Relaxed structures from a DFT study of C on N's site next to Ca on Al's site in AlN (P63mc)

They can include metastable forms and reference structures, such as a clean host or a free molecule. Learned potentials proposed many of the starting structures, and made any amorphous part.

A periodic cell (Al149CCaN149), relaxed in HSE06:
300
Lattice="15.5237 0 0 -7.7618 13.4439 0 0 0 14.9044" pbc="T T T"
Al -0.003 1.791 -0.001
Al 12.418 1.793 -0.001
Al -1.556 4.481 -0.001
Al 10.867 4.481 0
Al 6.221 7.177 0.008
Al -4.658 9.859 -0.001
Al -1.557 9.859 0
Al -3.107 12.544 0
Al -0.002 12.547 -0.001
Al 6.209 12.549 0
N 4.654 4.433 1.831
N 3.061 7.193 1.831
N 0.001 1.794 1.897
N 3.103 1.781 1.892
N 6.21 1.783 1.896
N 9.315 1.786 1.891
N 12.419 1.794 1.896
N -1.551 4.482 1.897
N 1.554 4.483 1.893
N 7.763 4.455 1.868
N 10.867 4.482 1.897
N -3.103 7.173 1.892
N -0.011 7.175 1.892
N 9.333 7.179 1.867
N -4.655 9.86 1.896
N -1.556 9.86 1.897
N 1.543 9.865 1.896
N 4.634 9.874 1.868
N 7.779 9.872 1.867
N -6.207 12.549 1.892
N -3.106 12.545 1.897
N -0.004 12.546 1.895
N 6.209 12.549 1.897
N 3.099 12.553 1.891
N 6.208 7.17 1.953
Al 4.603 6.244 2.273
Al 1.55 0.892 2.479
Al 4.658 0.891 2.48
Al 7.766 0.893 2.48
Al 10.867 0.897 2.483
Al 13.971 0.897 2.484
Al -0.001 3.585 2.483
Al 3.102 3.571 2.458
Al 6.215 3.577 2.469
Al 9.319 3.576 2.483
Al 12.419 3.585 2.484
Al 7.819 6.24 2.467
Al -1.558 6.275 2.479
Al 1.539 6.28 2.458
Al 10.871 6.276 2.486
Al -3.108 8.963 2.483
Al -0.005 8.967 2.48
Al 3.1 8.973 2.469
Al 6.208 9.03 2.467
Al 9.312 8.962 2.478
Al -4.659 11.65 2.483
Al -1.554 11.651 2.482
Al 1.551 11.658 2.48
Al 4.651 11.661 2.483
Al 7.765 11.655 2.486
C 4.22 6.023 4.246
N 7.971 6.142 4.302
N 6.199 9.21 4.302
N 1.552 0.899 4.378
N 4.661 0.893 4.384
N 7.771 0.885 4.38
N 10.872 0.9 4.38
N 13.975 0.907 4.381
N 9.351 3.537 4.379
N 0.003 3.588 4.382
N 3.082 3.554 4.366
N 6.236 3.557 4.381
N 12.429 3.584 4.381
N -1.55 6.273 4.378
N 1.516 6.27 4.366
N 10.914 6.273 4.38
N -3.103 8.966 4.382
N -0.001 8.968 4.384
N 3.092 9.002 4.381
N 9.31 8.961 4.379
N -4.654 11.652 4.382
N -1.553 11.652 4.381
N 1.546 11.667 4.38
N 4.633 11.708 4.379
N 7.784 11.694 4.38
Ca 6.084 7.098 4.842
Al 0 1.794 4.967
Al 3.097 1.758 4.972
Al 6.229 1.765 4.971
Al 9.326 1.774 4.973
Al 12.421 1.794 4.966
Al 4.662 4.296 5.042
Al 7.821 4.445 4.967
Al -1.552 4.481 4.967
Al 1.547 4.478 4.974
Al 10.875 4.48 4.962
Al -3.094 7.174 4.972
Al -0.034 7.181 4.972
Al 9.347 7.152 4.962
Al 2.947 7.27 5.043
Al -4.663 9.856 4.966
Al -1.558 9.864 4.969
Al 1.538 9.891 4.972
Al 4.655 9.93 4.968
Al 7.762 9.898 4.962
Al -3.104 12.541 4.969
Al -0.004 12.546 4.97
Al -6.201 12.555 4.972
Al 3.094 12.569 4.973
Al 6.212 12.557 4.962
N 0.003 1.795 6.865
N 3.104 1.791 6.867
N 6.212 1.788 6.87
N 9.315 1.787 6.872
N 12.42 1.794 6.866
N -1.55 4.484 6.865
N 1.558 4.485 6.871
N 4.661 4.456 6.909
N 7.767 4.472 6.873
N 10.869 4.481 6.864
N -3.101 7.172 6.869
N -0.002 7.172 6.867
N 3.084 7.188 6.909
N 9.314 7.167 6.869
N -4.66 9.858 6.865
N -1.554 9.86 6.866
N 1.549 9.865 6.87
N 4.651 9.869 6.873
N 7.758 9.862 6.869
N -3.105 12.547 6.866
N -0.003 12.547 6.867
N -6.207 12.55 6.869
N 3.1 12.553 6.872
N 6.21 12.551 6.864
N 6.189 7.159 7.083
Al 13.972 0.898 7.45
Al 12.42 3.586 7.45
Al 9.306 8.959 7.449
Al 1.549 0.893 7.456
Al 4.659 0.892 7.456
Al 7.766 0.892 7.457
Al 10.869 0.899 7.457
Al -0.002 3.584 7.453
Al 3.096 3.574 7.48
Al 6.229 3.576 7.481
Al 9.32 3.582 7.456
Al -1.557 6.274 7.456
Al 1.537 6.273 7.48
Al 4.641 6.266 7.518
Al 7.761 6.271 7.484
Al 10.865 6.274 7.452
Al -3.109 8.964 7.452
Al -0.003 8.967 7.456
Al 3.106 8.986 7.482
Al 6.206 8.964 7.484
Al -4.659 11.648 7.452
Al -1.554 11.651 7.454
Al 1.55 11.658 7.457
Al 4.657 11.66 7.456
Al 7.761 11.651 7.452
N 13.971 0.899 9.348
N -0.002 3.585 9.349
N 12.421 3.585 9.348
N -3.106 8.963 9.349
N -4.658 11.651 9.349
N 1.551 0.896 9.351
N 4.656 0.894 9.351
N 7.762 0.894 9.353
N 10.868 0.898 9.353
N 3.097 3.577 9.368
N 6.212 3.581 9.373
N 9.319 3.58 9.354
N -1.554 6.273 9.351
N 1.541 6.273 9.368
N 4.624 6.255 9.404
N 7.782 6.259 9.385
N 10.87 6.273 9.351
N -0.003 8.964 9.351
N 3.102 8.968 9.373
N 6.206 8.989 9.385
N 9.312 8.962 9.353
N -1.554 11.651 9.351
N 1.55 11.654 9.353
N 4.654 11.659 9.354
N 7.762 11.656 9.351
Al -0.002 1.792 9.936
Al 3.102 1.783 9.942
Al 6.21 1.785 9.941
Al 9.316 1.79 9.938
Al 12.42 1.794 9.936
Al -1.555 4.481 9.936
Al 1.545 4.478 9.945
Al 10.869 4.481 9.935
Al -3.107 7.171 9.935
Al -0.01 7.174 9.943
Al 6.208 7.17 9.902
Al 9.32 7.169 9.944
Al -4.66 9.858 9.933
Al -1.557 9.86 9.937
Al 1.545 9.864 9.941
Al 7.763 9.865 9.944
Al -6.21 12.547 9.935
Al -3.107 12.545 9.937
Al -0.003 12.547 9.939
Al 3.103 12.551 9.938
Al 6.21 12.551 9.935
Al 4.652 4.47 9.962
Al 7.772 4.476 9.952
Al 3.092 7.173 9.962
Al 4.657 9.871 9.952
N -0.002 1.792 11.833
N 3.103 1.785 11.835
N 6.208 1.783 11.833
N 9.313 1.79 11.834
N 12.419 1.793 11.833
N -1.554 4.481 11.833
N 1.545 4.478 11.836
N 7.765 4.476 11.845
N 10.869 4.48 11.831
N -3.106 7.171 11.831
N -0.008 7.173 11.835
N 6.207 7.169 11.826
N 9.318 7.171 11.841
N -4.656 9.86 11.829
N -1.556 9.86 11.833
N 1.543 9.864 11.834
N 4.654 9.866 11.845
N 7.764 9.862 11.841
N -6.209 12.547 11.831
N -3.106 12.545 11.833
N -0.003 12.547 11.835
N 3.101 12.549 11.834
N 6.209 12.551 11.831
N 4.654 4.474 11.857
N 3.096 7.172 11.857
Al 1.548 0.892 12.42
Al 4.656 0.891 12.421
Al 7.763 0.893 12.42
Al 10.867 0.897 12.419
Al 13.97 0.897 12.42
Al -0.006 3.582 12.422
Al 3.094 3.576 12.415
Al 6.215 3.574 12.413
Al 9.32 3.582 12.42
Al 12.418 3.585 12.42
Al -1.558 6.273 12.42
Al 1.539 6.27 12.415
Al 4.662 6.277 12.417
Al 7.759 6.276 12.413
Al 10.868 6.272 12.417
Al -3.108 8.963 12.418
Al -0.006 8.966 12.421
Al 3.097 8.974 12.413
Al 6.209 8.96 12.413
Al 9.317 8.965 12.416
Al -4.659 11.65 12.418
Al -1.555 11.651 12.421
Al 1.55 11.655 12.42
Al 4.657 11.659 12.42
Al 7.76 11.655 12.417
N 1.548 0.894 14.316
N 4.656 0.893 14.317
N 7.763 0.893 14.316
N 10.868 0.898 14.314
N 13.97 0.897 14.318
N -0.006 3.583 14.318
N 3.089 3.574 14.306
N 6.216 3.57 14.3
N 9.321 3.581 14.312
N 12.419 3.584 14.318
N -1.558 6.272 14.316
N 1.534 6.267 14.306
N 4.658 6.275 14.337
N 7.759 6.274 14.32
N 10.87 6.27 14.31
N -3.106 8.963 14.316
N -0.004 8.964 14.317
N 3.094 8.977 14.3
N 6.208 8.961 14.32
N 9.318 8.966 14.306
N -4.658 11.651 14.316
N -1.555 11.651 14.318
N 1.55 11.655 14.316
N 4.656 11.661 14.312
N 7.76 11.658 14.31
Al 3.1 1.783 14.898
Al 6.211 1.785 14.902
Al 9.316 1.791 14.901
Al 1.546 4.478 14.896
Al 4.656 4.451 14.85
Al 7.764 4.471 14.886
Al -3.108 7.171 14.902
Al -0.011 7.172 14.898
Al 3.078 7.186 14.85
Al 9.322 7.174 14.887
Al 1.546 9.865 14.902
Al 4.649 9.867 14.886
Al 7.769 9.865 14.887
Al -6.211 12.546 14.902
Al 3.103 12.551 14.901

A periodic cell (Al149CCaN149, charge -1, net moment 1 μB), relaxed in HSE06:
300
Lattice="15.5237 0 0 -7.7618 13.4439 0 0 0 14.9044" pbc="T T T"
Al -0.001 1.792 0.001
Al 3.099 1.787 0
Al 6.214 1.787 0
Al 9.313 1.792 0.001
Al 12.418 1.792 0
Al -1.554 4.481 0.001
Al 10.866 4.482 0.001
Al -3.106 7.169 0
Al -0.008 7.168 0
Al 9.32 7.168 0
Al -4.658 9.859 0.002
Al -1.554 9.859 0.002
Al 1.55 9.866 0
Al 7.763 9.866 0
Al -6.211 12.548 0
Al -3.106 12.547 0.002
Al 0 12.548 0
Al 3.103 12.548 0.001
Al 6.209 12.548 0.001
N 4.656 4.186 1.81
N 2.849 7.317 1.81
N 6.464 7.317 1.81
N 3.074 1.731 1.893
N 6.238 1.731 1.893
N -0.007 1.79 1.9
N 9.319 1.79 1.9
N 12.418 1.792 1.898
N -1.558 4.477 1.9
N 1.552 4.481 1.899
N 7.761 4.481 1.899
N 10.87 4.477 1.9
N -3.106 7.172 1.895
N -0.069 7.175 1.893
N 9.381 7.175 1.893
N -4.65 9.863 1.897
N -1.561 9.863 1.897
N 1.513 9.915 1.893
N 4.656 9.858 1.899
N 7.799 9.915 1.893
N -6.209 12.547 1.895
N -3.106 12.538 1.897
N -0.002 12.547 1.895
N 3.105 12.553 1.9
N 6.207 12.554 1.9
Al 1.537 0.879 2.488
Al 4.656 0.888 2.476
Al 7.776 0.879 2.488
Al 10.87 0.898 2.486
Al 13.967 0.898 2.486
Al 3.095 3.519 2.473
Al 6.218 3.519 2.473
Al 0.001 3.586 2.485
Al 9.312 3.586 2.484
Al 12.418 3.58 2.486
Al -1.576 6.27 2.488
Al 1.49 6.299 2.473
Ca 4.656 6.274 2.481
Al 7.823 6.299 2.473
Al 10.888 6.27 2.488
Al -3.106 8.962 2.482
Al -0.008 8.967 2.476
Al 3.051 9.003 2.473
Al 6.261 9.003 2.473
Al 9.32 8.966 2.476
Al 4.656 11.649 2.485
Al -4.659 11.652 2.482
Al -1.553 11.652 2.482
Al 1.544 11.673 2.488
Al 7.769 11.673 2.488
N 1.54 0.884 4.387
N 4.656 0.887 4.382
N 7.773 0.884 4.387
N 10.869 0.898 4.384
N 13.968 0.898 4.384
N 3.084 3.541 4.381
N 6.229 3.541 4.381
N -0.003 3.584 4.385
N 9.316 3.584 4.385
N 12.418 3.582 4.384
N -1.569 6.27 4.387
N 1.503 6.279 4.381
N 7.809 6.279 4.381
N 10.882 6.27 4.387
N -3.106 8.962 4.383
N -0.009 8.967 4.382
N 3.076 9.002 4.381
N 6.237 9.002 4.381
N 9.322 8.967 4.382
N -4.658 11.652 4.383
N -1.553 11.652 4.383
N 1.547 11.667 4.387
N 4.656 11.654 4.385
N 7.766 11.667 4.387
C 4.656 6.274 4.727
Al -0.003 1.793 4.968
Al 3.094 1.768 4.97
Al 6.219 1.768 4.97
Al 9.315 1.793 4.968
Al 12.418 1.792 4.97
Al 4.656 4.379 5.012
Al -1.554 4.479 4.968
Al 1.559 4.486 4.962
Al 7.753 4.485 4.962
Al 10.866 4.479 4.968
Al -3.106 7.171 4.974
Al -0.027 7.173 4.97
Al 3.016 7.221 5.012
Al 6.297 7.221 5.012
Al 9.339 7.173 4.97
Al 4.656 9.85 4.962
Al -4.654 9.861 4.967
Al -1.557 9.861 4.967
Al 1.536 9.879 4.97
Al 7.777 9.879 4.97
Al -6.209 12.547 4.974
Al -3.106 12.543 4.967
Al -0.002 12.547 4.974
Al 3.105 12.549 4.968
Al 6.207 12.549 4.968
N -0.002 1.791 6.867
N 3.1 1.78 6.871
N 6.213 1.78 6.871
N 9.315 1.791 6.867
N 12.418 1.792 6.868
N 4.656 4.433 6.916
N -1.555 4.481 6.867
N 1.552 4.481 6.869
N 7.761 4.481 6.869
N 10.868 4.481 6.867
N -3.106 7.172 6.871
N -0.014 7.172 6.871
N 3.062 7.194 6.916
N 6.251 7.194 6.916
N 9.326 7.172 6.871
N -4.655 9.86 6.866
N -1.556 9.86 6.866
N 1.543 9.869 6.871
N 4.656 9.859 6.869
N 7.769 9.869 6.871
N -6.208 12.546 6.871
N -3.106 12.544 6.866
N -0.003 12.546 6.871
N 3.103 12.55 6.867
N 6.209 12.55 6.867
Al -0.001 3.585 7.448
Al 9.314 3.585 7.448
Al 4.656 6.274 7.39
Al 4.656 11.652 7.448
Al 1.548 0.893 7.454
Al 4.656 0.892 7.453
Al 7.764 0.893 7.454
Al 10.867 0.897 7.453
Al 13.97 0.897 7.453
Al 3.094 3.571 7.468
Al 6.218 3.571 7.468
Al 12.418 3.584 7.453
Al -1.558 6.273 7.454
Al 1.535 6.272 7.468
Al 7.778 6.272 7.468
Al 10.87 6.273 7.454
Al -3.106 8.964 7.454
Al -0.004 8.964 7.453
Al 3.097 8.978 7.468
Al 6.215 8.978 7.468
Al 9.317 8.964 7.453
Al -4.657 11.65 7.454
Al -1.554 11.65 7.454
Al 1.55 11.656 7.454
Al 7.762 11.656 7.454
N 4.656 0.893 9.349
N 10.867 0.897 9.35
N 13.969 0.897 9.35
N -0.005 3.582 9.345
N 9.318 3.582 9.345
N 12.418 3.584 9.35
N 4.656 6.274 9.322
N -0.004 8.964 9.349
N 9.316 8.964 9.349
N 4.656 11.657 9.345
N 1.549 0.894 9.351
N 7.764 0.894 9.351
N 3.097 3.579 9.362
N 6.215 3.579 9.362
N -1.556 6.272 9.351
N 1.543 6.271 9.362
N 7.77 6.271 9.362
N 10.869 6.272 9.351
N -3.106 8.963 9.351
N 3.102 8.971 9.362
N 6.21 8.971 9.362
N -4.657 11.651 9.351
N -1.554 11.651 9.351
N 1.552 11.655 9.351
N 7.761 11.655 9.351
Al -0.002 1.793 9.936
Al 3.103 1.787 9.937
Al 6.209 1.787 9.937
Al 9.315 1.793 9.936
Al 12.418 1.792 9.937
Al -1.554 4.48 9.936
Al 1.545 4.477 9.936
Al 4.656 4.489 9.926
Al 7.767 4.477 9.936
Al 10.866 4.48 9.936
Al -3.106 7.17 9.937
Al -0.005 7.172 9.937
Al 3.111 7.166 9.926
Al 6.202 7.166 9.926
Al 9.318 7.172 9.937
Al -4.657 9.859 9.938
Al -1.554 9.859 9.938
Al 1.547 9.862 9.937
Al 4.656 9.866 9.936
Al 7.765 9.862 9.937
Al -6.21 12.547 9.937
Al -3.106 12.547 9.938
Al -0.001 12.547 9.937
Al 3.105 12.549 9.936
Al 6.208 12.549 9.936
N -0.003 1.792 11.832
N 3.104 1.785 11.828
N 6.209 1.785 11.828
N 9.315 1.792 11.832
N 12.418 1.792 11.834
N -1.554 4.48 11.832
N 1.544 4.477 11.824
N 4.656 4.486 11.832
N 7.769 4.477 11.824
N 10.867 4.48 11.832
N -3.106 7.171 11.831
N -0.007 7.174 11.828
N 3.108 7.167 11.832
N 6.204 7.167 11.832
N 9.32 7.174 11.828
N -4.657 9.859 11.834
N -1.555 9.859 11.834
N 1.545 9.863 11.828
N 4.656 9.868 11.824
N 7.768 9.863 11.828
N -6.209 12.547 11.831
N -3.106 12.546 11.834
N -0.002 12.547 11.831
N 3.104 12.549 11.832
N 6.208 12.549 11.832
Al 1.551 0.895 12.419
Al 4.656 0.896 12.422
Al 7.762 0.895 12.419
Al 10.866 0.896 12.422
Al 13.971 0.896 12.422
Al -0.002 3.584 12.423
Al 3.098 3.582 12.405
Al 6.214 3.582 12.405
Al 9.314 3.584 12.423
Al 12.418 3.585 12.422
Al -1.554 6.273 12.419
Al 1.546 6.27 12.405
Al 7.766 6.27 12.405
Al 10.867 6.273 12.419
Al -3.106 8.962 12.421
Al -0.001 8.963 12.422
Al 3.104 8.969 12.405
Al 6.208 8.969 12.405
Al 9.314 8.963 12.422
Al -4.658 11.651 12.421
Al -1.553 11.651 12.421
Al 1.551 11.652 12.419
Al 4.656 11.653 12.423
Al 7.761 11.652 12.419
Al 4.656 6.274 12.453
N 1.545 0.892 14.311
N 4.656 0.894 14.317
N 7.767 0.892 14.311
N 10.867 0.897 14.318
N 13.969 0.897 14.318
N -0.006 3.582 14.319
N 3.083 3.57 14.286
N 6.23 3.57 14.286
N 9.319 3.582 14.319
N 12.418 3.583 14.318
N -1.56 6.27 14.312
N 1.528 6.263 14.287
N 7.785 6.263 14.286
N 10.872 6.27 14.311
N -3.106 8.962 14.317
N -0.002 8.963 14.317
N 3.101 8.988 14.287
N 6.211 8.988 14.286
N 9.315 8.963 14.317
N -4.658 11.651 14.317
N -1.553 11.651 14.317
N 1.551 11.659 14.312
N 4.656 11.657 14.319
N 7.761 11.659 14.311
N 4.656 6.274 14.375
Al 4.656 4.425 14.893
Al 1.554 4.482 14.899
Al 7.759 4.482 14.899
Al 3.055 7.198 14.893
Al 6.257 7.198 14.893
Al 4.656 9.856 14.899

A periodic cell (Al149CCaN149, charge -2), relaxed in HSE06:
300
Lattice="15.5237 0 0 -7.7618 13.4439 0 0 0 14.9044" pbc="T T T"
Al 0 1.792 0.004
Al 3.1 1.793 0
Al 6.212 1.793 0
Al 9.313 1.792 0.004
Al 12.418 1.792 0.003
Al -1.553 4.481 0.004
Al 10.865 4.481 0.004
Al -3.106 7.168 0.002
Al -0.002 7.166 0
Al 9.315 7.166 0
Al -4.659 9.858 0.005
Al -1.552 9.858 0.005
Al 1.554 9.861 0
Al 7.759 9.861 0
Al -6.212 12.548 0.002
Al -3.106 12.548 0.005
Al 0.001 12.548 0.002
Al 3.104 12.546 0.004
Al 6.209 12.546 0.004
N 4.656 4.184 1.799
N 2.847 7.318 1.799
N 6.466 7.318 1.799
N 3.074 1.731 1.891
N 6.238 1.731 1.891
N -0.007 1.791 1.902
N 9.319 1.79 1.902
N 12.418 1.792 1.9
N -1.558 4.476 1.902
N 1.552 4.481 1.893
N 7.76 4.481 1.893
N 10.87 4.476 1.902
N -3.106 7.171 1.897
N -0.068 7.174 1.891
N 9.381 7.174 1.891
N -4.65 9.863 1.9
N -1.561 9.863 1.9
N 1.514 9.914 1.891
N 4.656 9.857 1.893
N 7.799 9.914 1.891
N -6.209 12.546 1.897
N -3.106 12.538 1.9
N -0.002 12.546 1.897
N 3.106 12.553 1.902
N 6.207 12.553 1.902
Al 1.539 0.88 2.491
Al 4.656 0.891 2.478
Al 7.774 0.88 2.491
Al 10.869 0.898 2.489
Al 13.967 0.898 2.489
Al 3.1 3.524 2.477
Al 6.213 3.524 2.477
Al 0.005 3.588 2.487
Al 9.307 3.588 2.487
Al 12.418 3.581 2.489
Al -1.573 6.27 2.491
Al 1.497 6.3 2.477
Ca 4.656 6.273 2.52
Al 7.816 6.3 2.477
Al 10.886 6.27 2.491
Al -3.106 8.961 2.485
Al -0.005 8.964 2.478
Al 3.053 8.996 2.477
Al 6.259 8.996 2.477
Al 9.317 8.964 2.478
Al 4.656 11.644 2.487
Al -4.659 11.651 2.485
Al -1.552 11.651 2.485
Al 1.544 11.67 2.491
Al 7.768 11.67 2.491
N 1.54 0.883 4.388
N 4.656 0.885 4.384
N 7.772 0.883 4.388
N 10.868 0.897 4.387
N 13.968 0.897 4.387
N 3.083 3.536 4.379
N 6.23 3.536 4.379
N -0.002 3.584 4.387
N 9.315 3.584 4.387
N 12.418 3.582 4.387
N -1.57 6.27 4.388
N 1.499 6.279 4.379
N 7.813 6.279 4.379
N 10.883 6.27 4.388
N -3.106 8.962 4.386
N -0.01 8.968 4.384
N 3.073 9.005 4.379
N 6.24 9.005 4.379
N 9.323 8.968 4.384
N -4.658 11.651 4.386
N -1.553 11.651 4.386
N 1.546 11.667 4.388
N 4.656 11.652 4.387
N 7.767 11.667 4.388
C 4.656 6.273 4.83
Al 0 1.794 4.97
Al 3.095 1.774 4.974
Al 6.217 1.774 4.974
Al 9.313 1.794 4.97
Al 12.418 1.792 4.972
Al 4.656 4.412 5.024
Al -1.551 4.48 4.97
Al 1.569 4.491 4.964
Al 7.743 4.491 4.964
Al 10.864 4.48 4.97
Al -3.106 7.171 4.977
Al -0.021 7.171 4.974
Al 3.044 7.204 5.024
Al 6.268 7.204 5.024
Al 9.333 7.171 4.974
Al 4.656 9.838 4.964
Al -4.656 9.86 4.97
Al -1.555 9.86 4.97
Al 1.54 9.875 4.974
Al 7.772 9.875 4.974
Al -6.209 12.547 4.977
Al -3.106 12.545 4.97
Al -0.002 12.547 4.977
Al 3.105 12.546 4.97
Al 6.207 12.546 4.97
N -0.004 1.79 6.87
N 3.092 1.766 6.874
N 6.22 1.766 6.874
N 9.317 1.79 6.87
N 12.418 1.792 6.87
N 4.656 4.358 6.936
N -1.557 4.479 6.87
N 1.55 4.48 6.872
N 7.762 4.48 6.872
N 10.869 4.479 6.87
N -3.106 7.172 6.873
N -0.029 7.172 6.874
N 2.997 7.231 6.936
N 6.315 7.231 6.936
N 9.342 7.172 6.874
N -4.654 9.861 6.869
N -1.558 9.861 6.869
N 1.535 9.882 6.874
N 4.656 9.86 6.872
N 7.777 9.882 6.874
N -6.208 12.546 6.873
N -3.106 12.542 6.869
N -0.003 12.546 6.873
N 3.103 12.551 6.87
N 6.209 12.551 6.87
Al 4.656 6.273 7.077
Al 0.001 3.586 7.449
Al 9.312 3.586 7.449
Al 4.656 11.649 7.449
Al 1.547 0.89 7.457
Al 4.656 0.894 7.453
Al 7.766 0.89 7.457
Al 10.867 0.896 7.455
Al 13.97 0.896 7.455
Al 3.094 3.561 7.476
Al 6.219 3.561 7.476
Al 12.418 3.583 7.455
Al -1.561 6.272 7.457
Al 1.526 6.276 7.476
Al 7.786 6.276 7.476
Al 10.873 6.272 7.457
Al -3.106 8.963 7.455
Al -0.002 8.963 7.453
Al 3.089 8.983 7.476
Al 6.224 8.983 7.476
Al 9.315 8.963 7.453
Al -4.657 11.65 7.455
Al -1.554 11.65 7.455
Al 1.549 11.658 7.457
Al 7.764 11.658 7.457
N -0.01 3.579 9.347
N 9.322 3.579 9.347
N 4.656 6.273 9.265
N 4.656 11.661 9.347
N 1.547 0.892 9.355
N 4.656 0.891 9.351
N 7.766 0.892 9.355
N 10.867 0.897 9.353
N 13.969 0.897 9.353
N 3.087 3.571 9.369
N 6.226 3.571 9.369
N 12.418 3.583 9.353
N -1.559 6.271 9.355
N 1.531 6.265 9.369
N 7.781 6.265 9.369
N 10.872 6.271 9.355
N -3.106 8.963 9.354
N -0.005 8.965 9.351
N 3.101 8.984 9.369
N 6.212 8.984 9.369
N 9.318 8.965 9.351
N -4.657 11.651 9.354
N -1.554 11.651 9.354
N 1.55 11.657 9.355
N 7.762 11.657 9.355
Al -0.002 1.792 9.938
Al 3.103 1.788 9.939
Al 6.209 1.788 9.939
Al 9.315 1.792 9.938
Al 12.418 1.792 9.939
Al -1.554 4.48 9.938
Al 1.544 4.477 9.936
Al 4.656 4.512 9.878
Al 7.768 4.477 9.936
Al 10.866 4.48 9.938
Al -3.106 7.17 9.94
Al -0.005 7.171 9.939
Al 3.13 7.154 9.878
Al 6.182 7.154 9.878
Al 9.317 7.171 9.939
Al -4.658 9.858 9.94
Al -1.553 9.858 9.94
Al 1.548 9.861 9.939
Al 4.656 9.867 9.936
Al 7.764 9.861 9.939
Al -6.21 12.547 9.94
Al -3.106 12.547 9.94
Al -0.001 12.547 9.94
Al 3.105 12.548 9.938
Al 6.208 12.548 9.938
N -0.003 1.791 11.835
N 3.104 1.781 11.83
N 6.209 1.781 11.83
N 9.316 1.791 11.835
N 12.418 1.792 11.837
N -1.555 4.479 11.835
N 1.541 4.475 11.823
N 4.656 4.485 11.809
N 7.772 4.475 11.823
N 10.868 4.479 11.835
N -3.106 7.171 11.835
N -0.011 7.175 11.83
N 3.107 7.168 11.809
N 6.205 7.168 11.809
N 9.323 7.175 11.83
N -4.656 9.86 11.837
N -1.555 9.86 11.836
N 1.542 9.864 11.83
N 4.656 9.871 11.823
N 7.771 9.864 11.83
N -6.209 12.547 11.835
N -3.106 12.545 11.837
N -0.002 12.547 11.835
N 3.104 12.55 11.835
N 6.208 12.55 11.835
Al 1.551 0.896 12.422
Al 4.656 0.896 12.423
Al 7.761 0.896 12.422
Al 10.865 0.895 12.424
Al 13.971 0.896 12.424
Al 0 3.585 12.425
Al 3.104 3.586 12.392
Al 6.209 3.586 12.392
Al 9.313 3.585 12.425
Al 12.418 3.585 12.424
Al -1.553 6.273 12.422
Al 1.552 6.273 12.392
Al 4.656 6.273 12.424
Al 7.76 6.273 12.392
Al 10.866 6.273 12.422
Al -3.106 8.962 12.424
Al -0.001 8.962 12.423
Al 3.105 8.962 12.392
Al 6.208 8.962 12.392
Al 9.313 8.962 12.423
Al -4.658 11.651 12.424
Al -1.553 11.651 12.424
Al 1.552 11.651 12.422
Al 4.656 11.65 12.425
Al 7.761 11.651 12.422
N 1.546 0.892 14.314
N 4.656 0.894 14.318
N 7.767 0.892 14.314
N 10.867 0.897 14.321
N 13.969 0.897 14.321
N -0.007 3.581 14.32
N 3.084 3.57 14.277
N 6.229 3.57 14.277
N 9.319 3.581 14.32
N 12.418 3.583 14.321
N -1.559 6.27 14.314
N 1.529 6.263 14.277
N 7.784 6.263 14.277
N 10.872 6.27 14.314
N -3.106 8.962 14.32
N -0.003 8.963 14.318
N 3.102 8.987 14.277
N 6.211 8.987 14.277
N 9.315 8.963 14.318
N -4.658 11.651 14.32
N -1.553 11.651 14.32
N 1.551 11.658 14.314
N 4.656 11.658 14.32
N 7.761 11.658 14.314
N 4.656 6.273 14.35
Al 4.656 4.432 14.887
Al 1.558 4.484 14.895
Al 7.755 4.484 14.895
Al 3.061 7.194 14.887
Al 6.251 7.194 14.887
Al 4.656 9.851 14.895
